Computed values

Compound & Space group & Functional & Result \\
\hline
Sc₄Rh₂PdAu & R-3m, #166 & DFT (r2SCAN) & Sc–Rh nearest-neighbor distance 2.79 angstrom; Sc–Pd nearest-neighbor distance 2.80 angstrom; Sc–Au nearest-neighbor distance 2.85 angstrom \\
LaYC & Pmmn, #59 & r2SCAN+rVV10 & Y–C nearest-neighbor distance 2.51 angstrom; La–C nearest-neighbor distance 2.53 angstrom \\
Y2ScSi2 & Immm & DFT (r2SCAN) & first-neighbor distance r(Si–Si) 2.48 angstrom; Sc–Si nearest-neighbor distance 2.74 angstrom; Y–Si nearest-neighbor distance 3.04 angstrom \\
SrMgZn2Ga & Imm2 & DFT (r2SCAN) & Zn–Ga nearest-neighbor distance 2.54 angstrom; Mg–Ga nearest-neighbor distance 2.69 angstrom; Sr–Zn nearest-neighbor distance 3.37 angstrom \\